Calculated properties

the Y-Sc-Al compound Y2ScAl2 [Immm] was studied in r2SCAN, where its colour CIELAB (L*) equals 76, its colour CIELAB (a*) equals 4, its colour CIELAB (b*) equals 9 and its colour CIELAB (C*) equals 10.
the Hf-Nb-Al compound HfNb2Al4 [I4/mmm] was studied in r2SCAN, where its electrons per atom (filled shells, Hf 5d) equals 3.0, its band centre from the Fermi level (filled shells, Hf 5d) equals -1.94 eV, its electrons per atom (filled shells, Nb 4d) equals 4.5, its band centre from the Fermi level (filled shells, Nb 4d) equals -2.23 eV, its electrons per atom (filled shells, Al 3p) equals 2.2 and its band centre from the Fermi level (filled shells, Al 3p) equals -3.17 eV.
Within r2SCAN+rVV10 shifted to the HSE06 gap, K6H4S [Cmcm] is found to have an onset of direct absorption at 1 per μm of 4.11 eV, a computed onset above band gap of 0.65 eV, an onset of direct absorption at 10 per μm of 4.27 eV, a direct absorption at 589 nm of 0.00 per μm and an efficiency of an ideal solar cell 0.5 μm thick by direct absorption of 0.7 %.
Within r2SCAN, Ca2Pd3As (calcium palladium arsenide) [R-3m] is found to have a permittivity at 633 nm (ε1) of -5.2 and a permittivity at 633 nm (ε2) of 11.
Within r2SCAN+rVV10 shifted to the HSE06 gap, Sr6S5 (strontium sulfide) [C2/m] is found to have a refractive index at long wavelengths of 2.43, an electronic permittivity of 5.89, a refractive index at 589 nm of 2.16, a birefringence at long wavelengths of 0.013, a birefringence at 589 nm of 0.449 and an onset of direct absorption at 1 per μm of 0.92 eV.
La6P2Te3S [C2/m] was studied in r2SCAN+rVV10, where its electrons per atom (filled shells, La 5d) equals 2.1, its electrons per atom (filled shells, La 4f) equals 0.2, its band centre from the Fermi level (filled shells, La 4f) equals -2.30 eV, its electrons per atom (filled shells, P 3p) equals 3.7, its band centre from the Fermi level (filled shells, P 3p) equals -2.69 eV and its electrons per atom (filled shells, Te 5s) equals 1.6.
Cu2InSi (copper indium silicide) [P21/m] was studied in r2SCAN, where its width of hyperbolic range equals 0.00 eV and its mean interband ε2 from 800 to 2500 nm equals 43.
NaPuF5 (sodium plutonium fluoride) [P-1] was studied in r2SCAN, where its magnetisation equals 0.48 T.
Sc8CO4N3 [R-3m] was studied in r2SCAN, where its nearest neighbours (Sc–C) equals 2.21 Å, its nearest neighbours (Sc–N) equals 2.21 Å and its nearest neighbours (Sc–O) equals 2.28 Å.
CdBa2AsP [Cmc21] was studied in r2SCAN+rVV10, where its energy above hull equals 0.0 meV/atom, its cohesive energy equals 3.61 eV/atom and its density equals 5.24 g/cm³.
Within r2SCAN, the Ba-Mg-In compound Ba6MgIn2 [C2/m] is found to have a plasma frequency of 1.26 eV, a rms Fermi velocity of 2.69 ×10⁵ m/s, a resistivity times mean free path of 89.8 ×10⁻¹⁶ Ω m², a lowest plasma frequency of 1.06 eV, a highest plasma frequency of 1.42 eV and a resistivity times mean free path along best axis of 72.2 ×10⁻¹⁶ Ω m².
Within r2SCAN, the Pd-Au-Ga compound PdAuGa4 [P4/mmm] is found to have a states at Fermi level with spin-orbit coupling of 0.35 per eV per atom.